We ran r²SCAN on monoclinic WO2 (remark: without scattering by electrons) and found that its lattice thermal conductivity along a at 300 K by the Boltzmann equation in r2SCAN is 52.55 W/(m K), its lattice thermal conductivity along b at 300 K by the Boltzmann equation in r2SCAN is 49.79 W/(m K), its lattice thermal conductivity along c at 300 K by the Boltzmann equation in r2SCAN is 53.46 W/(m K), its mean lattice thermal conductivity with one isotope of each element at 300 K by the Boltzmann equation in r2SCAN is 51.34 W/(m K) and its lattice thermal conductivity in its best direction at 300 K by the Boltzmann equation in r2SCAN is 54.97 W/(m K).

We ran r²SCAN on LaBi3Ge3Se9S3 (R3c, rhombohedral) and found that its lattice thermal conductivity along a at 300 K by the Boltzmann equation in r2SCAN is 0.39 W/(m K), its lattice thermal conductivity along b at 300 K by the Boltzmann equation in r2SCAN is 0.39 W/(m K), its lattice thermal conductivity along c at 300 K by the Boltzmann equation in r2SCAN is 0.40 W/(m K), its free path beyond which half of the heat is carried at 300 K by the Boltzmann equation in r2SCAN is 28.2 nm, its mean lattice thermal conductivity with one isotope of each element at 300 K by the Boltzmann equation in r2SCAN is 0.40 W/(m K) and its share of the heat-carrying phonons' scattering that is by four-phonon collisions at 300 K by the Boltzmann equation in r2SCAN is 12.2 %.

When SrPb4Se5 (R-3m, rhombohedral) is calculated with r2SCAN+rVV10, the lattice thermal conductivity along a at 300 K by the Boltzmann equation in r2SCAN is 1.01 W/(m K), the lattice thermal conductivity along b at 300 K by the Boltzmann equation in r2SCAN is 1.01 W/(m K), the lattice thermal conductivity along c at 300 K by the Boltzmann equation in r2SCAN is 0.94 W/(m K), the free path beyond which half of the heat is carried at 300 K by the Boltzmann equation in r2SCAN is 10.4 nm, the mean lattice thermal conductivity with one isotope of each element at 300 K by the Boltzmann equation in r2SCAN is 0.99 W/(m K) and the share of the heat-carrying phonons' scattering that is by four-phonon collisions at 300 K by the Boltzmann equation in r2SCAN is 12.4 %.

We ran r2SCAN+rVV10 on Zn3GeP2Se2 (I-42d, tetragonal) and found that its lattice thermal conductivity along a at 300 K by the Boltzmann equation in r2SCAN is 10.79 W/(m K), its lattice thermal conductivity along b at 300 K by the Boltzmann equation in r2SCAN is 10.79 W/(m K), its lattice thermal conductivity along c at 300 K by the Boltzmann equation in r2SCAN is 9.40 W/(m K), its free path beyond which half of the heat is carried at 300 K by the Boltzmann equation in r2SCAN is 416.0 nm, its mean lattice thermal conductivity with one isotope of each element at 300 K by the Boltzmann equation in r2SCAN is 10.57 W/(m K) and its share of the heat-carrying phonons' scattering that is by four-phonon collisions at 300 K by the Boltzmann equation in r2SCAN is 7.9 %.

We ran r2SCAN+rVV10 on CdSb2 (P21/c) and found that its lattice thermal conductivity along a at 300 K by the Boltzmann equation in r2SCAN is 2.43 W/(m K), its lattice thermal conductivity along b at 300 K by the Boltzmann equation in r2SCAN is 2.17 W/(m K), its lattice thermal conductivity along c at 300 K by the Boltzmann equation in r2SCAN is 3.23 W/(m K), its free path beyond which half of the heat is carried at 300 K by the Boltzmann equation in r2SCAN is 120.2 nm, its mean lattice thermal conductivity with one isotope of each element at 300 K by the Boltzmann equation in r2SCAN is 2.61 W/(m K) and its share of the heat-carrying phonons' scattering that is by four-phonon collisions at 300 K by the Boltzmann equation in r2SCAN is 15.0 %.

When LaCrOS2 (Pnma, orthorhombic) is calculated with r²SCAN (remark: without scattering by spins), the lattice thermal conductivity along a at 300 K by the Boltzmann equation in r2SCAN is 5.13 W/(m K), the lattice thermal conductivity along b at 300 K by the Boltzmann equation in r2SCAN is 11.88 W/(m K), the lattice thermal conductivity along c at 300 K by the Boltzmann equation in r2SCAN is 4.11 W/(m K), the mean lattice thermal conductivity with one isotope of each element at 300 K by the Boltzmann equation in r2SCAN is 7.11 W/(m K) and the lattice thermal conductivity in its best direction at 300 K by the Boltzmann equation in r2SCAN is 11.88 W/(m K).

We ran r2SCAN+rVV10 on Si2Te3 (C2/c, monoclinic) and found that its lattice thermal conductivity along a at 300 K by the Boltzmann equation in r2SCAN is 0.65 W/(m K), its lattice thermal conductivity along b at 300 K by the Boltzmann equation in r2SCAN is 0.73 W/(m K), its lattice thermal conductivity along c at 300 K by the Boltzmann equation in r2SCAN is 6.48 W/(m K), its free path beyond which half of the heat is carried at 300 K by the Boltzmann equation in r2SCAN is 44.8 nm, its mean lattice thermal conductivity with one isotope of each element at 300 K by the Boltzmann equation in r2SCAN is 2.70 W/(m K) and its share of the heat-carrying phonons' scattering that is by four-phonon collisions at 300 K by the Boltzmann equation in r2SCAN is 16.0 %.

We ran r2SCAN+rVV10 on CuAuAs2Te2 (P21/c, monoclinic) and found that its lattice thermal conductivity along a at 300 K by the Boltzmann equation in r2SCAN is 1.93 W/(m K), its lattice thermal conductivity along b at 300 K by the Boltzmann equation in r2SCAN is 0.96 W/(m K), its lattice thermal conductivity along c at 300 K by the Boltzmann equation in r2SCAN is 1.91 W/(m K), its free path beyond which half of the heat is carried at 300 K by the Boltzmann equation in r2SCAN is 47.0 nm, its mean lattice thermal conductivity with one isotope of each element at 300 K by the Boltzmann equation in r2SCAN is 1.64 W/(m K) and its share of the heat-carrying phonons' scattering that is by four-phonon collisions at 300 K by the Boltzmann equation in r2SCAN is 12.6 %.